DFT results

Formula, Symmetry, System, lab value, Theory, Remark, Result
AlGaN4Sc2, Imm2, uniaxially strained by +1.5% along [010], -, r2SCAN meta-GGA, doubtful, mean electron mass 0.33 electron masses
O2Si, C2221, "-4.5% (100) biaxial strain, out-of-plane dimension fixed", -, GGA-PBEsol, doubtful, hole mass (harmonic mean over directions) 2.306 m_e
cubic FeSbV, -, using the NbFeSb cell parameters, -, MACE-MPA-0 (machine-learned potential), without LO-TO splitting, top optical phonon 189 cm⁻¹
vacancy-ordered double perovskite Br6K2Pt, Fm-3m, -, -, GW (G₀W₀@PBEsol), -, calculated smallest direct gap 3.070 eV
BiSbTe3, R3m, -, -, PBE+D3, doubtful: the gap is so narrow that the bands may be crossed or inverted, calculated smallest direct gap 0.073 eV
CuTa, C2/m, -, -, optB88-vdW, -, energy of formation 0.27 eV per atom
CuSbF2Br2, Pmn21, on the lattice of CuSbF2Cl2, -, PBE+D3(BJ), -, mean distance to the nearest neighbour 2.262 Å; mean distance from the Br site to its first shell of neighbours 2.486 Å
Pt8GeSi7, Pm, -, -, SCAN, doubtful: it includes the strain energy of another functional's geometry, energy of formation -0.78 eV per atom
Tl2ClBr, R-3m, -, -, GGA-PBEsol, without LO-TO splitting, top optical phonon 127 cm⁻¹
SiC, P3m1, +1% uniaxial strain along [0001], "unstrained SiC (4H, P63mc): hole mass = 1 m_e (300 K)", GFN1-xTB (tight binding), -, "hole mass (harmonic mean over directions) 0.916 m_e; energy relative to the unstrained cell 1.494 meV/atom; uniaxial stress, positive in tension 4.197 GPa"
IN2ScV2, P-6m2, -, -, AM05, -, density of states within about 0.2 eV of the Fermi level 0.701 states/eV per atom
Al2AsSb, P3m1, -, -, DFT-LDA, -, mean electron mass 0.20 electron masses
Se5Sn3Te, P31m, -, -, rSCAN, doubtful: it includes the strain energy of another functional's geometry, energy of formation -0.35 eV per atom
GeSiO4, P321, -1% uniaxial strain along [0001], -, GGA-PBEsol, -, calculated smallest direct gap 3.655 eV
Sc3SnC, Pm-3m, on the lattice of Sc3AlC, -, r2SCAN meta-GGA, -, density of states within about 0.2 eV of the Fermi level 0.472 states/eV per atom; shear modulus (Hill average) 90.33 GPa; Young's modulus (Hill average) 214.0 GPa; elastic constant C11 245.4 GPa; elastic constant C12 46.88 GPa; elastic constant C44 84.81 GPa
ordered AlAs0.5P0.5, P-4m2, uniaxially strained by -1.5% along [001], -, DFT-LDA, -, lattice constant a 3.933 Å; lattice constant c 5.447 Å; density 3.150 g/cm³; mean distance to the nearest neighbour 2.379 Å; shortest distance from P to its first shell of neighbours 2.365 Å; longest distance from P to its first shell of neighbours 2.365 Å
Ge2InSbTe5, R3m, -, -, rev-vdW-DF2, -, volume 30.2 Å³ per atom
W2Se3Te, P3m1, -, -, PBE+D3(BJ), -, volume 20.9 Å³ per atom
Sb2SeTe2, -, "2D slab, strained +1.5% along both in-plane axes", -, GGA-PBE, doubtful, ionization potential 5.53 eV
Al4As7Ga4Sb, Pm, uniaxially strained by -2% along [001], -, PBE+D4, -, mean electron mass 0.07 electron masses
NiPtTe2, R3m, (0001)-plane biaxial strain: +2.25%, -, r2SCAN+rVV10, -, calculated band gap 0.00 eV
FePdPt2, P4/mmm, -, -, LDA (VWN), not the ground state, density of states within about 0.2 eV of the Fermi level 1.246 states/eV per atom; mean Fermi velocity 2.676 10⁵ m/s; spin polarisation near the Fermi level -44.18 %; largest spin moment on one atom 3.146 μB
Zn3InAlO6, R3m, +0.75% uniaxial strain along [11-20], -, SevenNet-0 (machine-learned potential), -, volume 12.0 Å³ per atom
AlO4Ta, I41/a, -, -, GGA-PBEsol, -, energy relative to the P2/c structure 35.50 meV/atom